Computed values

Within PET-OMAD, HfTi2B4 (Immm) is found to have a (∂P/∂T)_V at room temperature (MLIP) of 4.25 MPa/K.

KSr2Rh (P-3m1) was studied in r²SCAN, for the best-conducting or the mean polarisation, where its lowest plasmon energy ħω_p (highest-conductivity or averaged polarization) equals 3.86 eV.

HfAuAl (F-43m) was studied in DFT (r2SCAN), where its net magnetic moment μ equals 0.0 μ_B/atom.

HBO2 (P2_1) was studied in DFT (PBEsol), where its net magnetic moment μ equals 0.0 μ_B/atom.

Ba2AgPI2 (P6_3/mmc) was studied in r²SCAN+rVV10 with independent particles and HSE06's gap, at long wavelengths, where its independent-particle birefringence Δn in the long-wavelength limit equals 0.257 and its zero-frequency IPA refractive index n(0) equals 2.43.

NaMg4(AsO4)3 (I-42d) (temperature: 300) was studied in Boltzmann equation in r²SCAN, where its avg. lattice thermal conductivity (LTC) at room temperature with the r2SCAN meta-GGA equals 5.89 W/(m·K), its lattice contribution to the thermal conductivity along the least conducting axis at room temperature, calculated by solving the BTE with the r²SCAN functional equals 4.57 W/(m·K), its lattice thermal conductivity anisotropy ratio κ_max/κ_min at room temperature (BTE, r2SCAN) equals 1.43, its mean relative phonon linewidth at room temperature (BTE, r2SCAN) equals 1.5 % and its off-diagonal share of the lattice thermal conductivity at room temperature from r2SCAN Boltzmann transport equals 12 %.

Within DFT (r2SCAN), CaHfBi (P4/nmm) is found to have a formation energy of -0.6 eV atom⁻¹.

Within DFT (r2SCAN), Y3Ge5 (P-62m) is found to have a net magnetic moment μ of 0.0 μ_B/atom.